Simulation summary

According to HSE06 on r²SCAN geometries, an In atom (neighbours O at 2.09, 2.15, 2.17, 2.19, 2.20 and 2.49 Å; nearest metal In at 3.25 Å; 2.77 Å from the defect) at interstitial H (charge +1; as a hydroxyl; nearest metals In at 2.6 Å, Zn at 2.7 Å, In at 2.8 Å, Ga at 3.0 Å and In at 3.1 Å) in amorphous InGaZnO<sub>4</sub> with a low mass density of 5.53 g cm⁻³ (remark: such values missed their lab check, which had only other elements; a learned potential made the glass; the sign means little, as η is near 1) has a quadrupole coupling constant C_Q of ¹¹⁵In of -210 MHz and a quadrupolar asymmetry of 0.99.